Simulation summary

Cr3Zn2O8(100) surface (C2/m), film 14.2 angstroms in thickness by hybrid DFT (HSE06) (remark: doubtful) → electron affinity 5.4 eV
Mn2Ta2O7 (C2/m), (010) surface, 8.9 Å film by DFT (r2SCAN) (remark: not the ground state) → electron affinity 2.9 eV
wolframite-type TaGaO4(001) surface (P2/c), film 7.4 angstroms in thickness by DFT-PBEsol → electron affinity 3.9 eV
AsP5, neutral V_P center (site 4 of 5) in a sheet, 30 atoms/cell by sX-LDA (remark: doubtful) → electron affinity 4.7 eV
Ge3SSeTe(010) surface (Cm), film 9.9 angstroms in thickness by HSEsol → electron affinity 4.1 eV
ordered Mg0.4Cd0.6Te(100) surface (C2), film 20.4 angstroms in thickness by DFT-PBEsol → electron affinity 4.3 eV
NbCa2N3(001) surface (C2/c), film 10.5 angstroms in thickness by DFT (r2SCAN) → electron affinity 1.7 eV
TiMo2S6 (Cm), sheet, 2 layers by r2SCAN+D3(BJ) → electron affinity 6.1 eV
ordered CdS0.8Te0.2(100) surface (I-4m2), film 4.2 angstroms in thickness by DFT (r2SCAN) → electron affinity 3.7 eV
ScNa2O6I(11-20) surface (R-3), film 8.2 angstroms in thickness by DFT (LDA) → electron affinity 5.8 eV
Al2Mg2Se5 (P-3m1), two-dimensional (2D) nanosheet, layer number N = 1 by HSE12s → electron affinity 3.1 eV
PbCa2Br6, Cl_Br center (next to 1 Ca and 2 Pb) in a sheet, 1/18 substitution by HSEsol → electron affinity 3.3 eV
Al5PAsSb3 (R3m), (11-20) surface, 4.2 Å film by hybrid DFT (HSE06) → electron affinity 3.5 eV
AlIn3N3P(11-20) surface (P3m1), film 8.9 angstroms in thickness by DFT-PBEsol → electron affinity 4.5 eV
SrMnTeO6 (P312), (11-20) surface, 5.1 Å film by hybrid DFT (HSE06) → electron affinity 4.6 eV
KO (Cmce), (110) surface, 9.6 Å film by PBEsol+D3(BJ) → electron affinity 0.9 eV
SrScCuTe3 (P21/m), (010) surface, 8.4 Å film by HSEsol → electron affinity 3.3 eV
Al2SiSe(110) surface (I-42d), film 8.0 angstroms in thickness by DFT (LDA) → electron affinity 4.5 eV
Ag2BaGeS4(001) surface (I222), film 11.9 angstroms in thickness by HLE17 → electron affinity 4.4 eV
HfLi2Cl6 (R-3), two-dimensional (2D) nanosheet, number of layers: 3 by rVV10 → electron affinity 4.1 eV
wolframite-type MgWO4 (P2/c), (001) surface, 9.9 Å film by PBE0@PBE → electron affinity 3.0 eV
IrGeSe(100) surface (P21), film 11.2 angstroms in thickness by HSE12s → electron affinity 5.0 eV
ScY3C2Se2(11-20) surface (P3m1), film 5.5 angstroms in thickness by DFT-PBEsol → electron affinity 3.3 eV
Cs2Sb(110) surface (Pnma), film 8.8 angstroms in thickness by DFT (r2SCAN) → electron affinity 1.3 eV